DFT results

Q: What does PBEsol give for orthorhombic Zr$_2$VN$_3$ (zirconium vanadium nitride) (Immm) (under uniaxial strain of +1% in the [100] direction)?
A: The a-axis length is 3.159 Å, the unit cell dimension b is 4.460 Å, the c is 9.296 Å, the calculated density is 6.983 g cm⁻³, the average nearest-neighbor distance is 2.184 Å and the minimum first-shell distance around Zr is 2.199 Å.

Q: What does r²SCAN give for rhombohedral Pb$_4$SnS$_2$Se$_3$ (R-3m) (+2% biaxial (0001) strain at constant perpendicular cell length)?
A: The calculated lowest direct bandgap is 0.546 eV.

Task: estimate the r2SCAN+rVV10 result for rhombohedral Ni-Ag-Cu compound NiAgCu$_5$ (R3m) (+1% (0001) biaxial strain).
Answer: near-Fermi-level density of states (DOS, window half-width ≈ 0.2 eV) 0.426 states/eV per atom

Q: What does r2SCAN+SOC give for trigonal Sn$_3$Ge$_2$Si$_7$ (P3m1) (+2% (11-20) biaxial strain)?
A: The average volume per atom is 24.7 A^3/atom.